First-principles data

## Co5Ni6Ir (space group Immm, orthorhombic)
r2SCAN meta-GGA results
Ir atomic magnetic moment μ(Ir): 0.81 μ_B

## Nb6Cr5Fe (space group Immm, orthorhombic)
r2SCAN meta-GGA results
Fe atomic magnetic moment μ(Fe): -0.84 μ_B

## Ti2MoCo (space group P4/mmm)
r2SCAN meta-GGA results
Ti atomic magnetic moment μ(Ti): -0.26 μ_B
Mo atomic magnetic moment μ(Mo): 0.15 μ_B
Co atomic magnetic moment μ(Co): 1.08 μ_B

## C3H4EuN4O3 (space group P21/c)
r2SCAN+rVV10 results
Eu atomic magnetic moment μ(Eu): 6.75 μ_B

## NaMn3(CO3)4 (space group R32, rhombohedral)
r2SCAN+U results
Mn atomic magnetic moment μ(Mn): 4.03 μ_B

## Hf2FeCu (space group Fm-3m, cubic)
r2SCAN meta-GGA results
Hf atomic magnetic moment μ(Hf): -0.28 μ_B
Fe atomic magnetic moment μ(Fe): 1.53 μ_B
Cu atomic magnetic moment μ(Cu): -0.07 μ_B

## PuBr2 (space group P63mc)
r2SCAN+rVV10 results
Pu atomic magnetic moment μ(Pu): 5.24 μ_B

## Cs3LiMn2Br9 (space group P-3m1, trigonal)
r2SCAN+U+rVV10 results
Mn atomic magnetic moment μ(Mn): 4.33 μ_B

## K4SrPu3O12 (space group R-3, rhombohedral)
r2SCAN+U results
Pu atomic magnetic moment μ(Pu): 1.93 μ_B

## Fe2NiB2 (space group P4/mbm, tetragonal)
r2SCAN meta-GGA results
Fe atomic magnetic moment μ(Fe): 2.30 μ_B
Ni atomic magnetic moment μ(Ni): 0.55 μ_B
B atomic magnetic moment μ(B): -0.05 μ_B

## Fe3Co4Ir (space group P4/mmm)
r2SCAN meta-GGA results
Co atomic magnetic moment μ(Co): 2.03 μ_B
Ir atomic magnetic moment μ(Ir): 0.89 μ_B

## Rh2RuO6 (space group P42/mnm, tetragonal)
r2SCAN meta-GGA results
Rh atomic magnetic moment μ(Rh): 0.12 μ_B
Ru atomic magnetic moment μ(Ru): -0.26 μ_B